compound  case  functional  remark  vertical level above valence band of amorphous InGaZnO4 (charge 0 to +1) [eV]  relaxation energy after the vertical transition (charge 0 to +1) [eV]  mass-weighted displacement ΔQ between the charge states (+1/0) [amu^½ Å]
V_O defect in the interface region of a-SiO2 on a-InGaZnO4, interface model 2  layer: amorphous SiO2, distance from interface 2: 3.0 Å, bonded atoms: 2 Si  HSE06  one site in one model; a metastable level; a nearby site is lower; a lower state of another sort isn't counted; this method missed its lab check; includes rebonding  0.10  1.81  14.4